DFT results

| crystal | space group | case | theory | EA [eV] |
|---|---|---|---|---|
| triclinic Ba7Fe(BO3)6 (001) | P-1, no. 2 | outermost layer Ba, subsurface 3 O, from the bulk band edges | r2SCAN meta-GGA | 3.32 |
| SrRu2O6 | P-31m | (10-11) surface, ending in 2 O over Ru, from the bulk band edges | HSE06 hybrid DFT | 4.78 |
| trigonal CaZn2N2 (01-11) | P-3m1, no. 164 | outermost layer N, subsurface CaZn2, from the bulk band edges | HSE06 hybrid DFT | 1.38 |
| cubic CaMnF6 (111) | Fm-3m, no. 225 | outermost layer half a plane of Ca, subsurface 3 F, from the bulk band edges | HSE06 hybrid DFT | 5.04 |